## W2Co3Pt4 (C2/m)
HSE06 results
remark: doubtful: the cell isn't fully relaxed
near-Fermi-level density of states (DOS, window half-width ≈ 0.4 eV): 0.399 states/eV per atom
spin polarization near E_F: 9.90 %
maximum local spin moment: 2.244 μB